Computed values

Calculations on Pb₄Cd₃Te₂SSe₄ (Cm, No. 8) with SevenNet-l3i5 (machine-learned potential) (remark: doubtful: the cell and its end members may not have kept one structure) yield a Pb₄Cd₃S₃Se₄–Pb₄Cd₃Te₃Se₄ mixing energy (Cm endmembers as reference) of 1.634 meV atom⁻¹.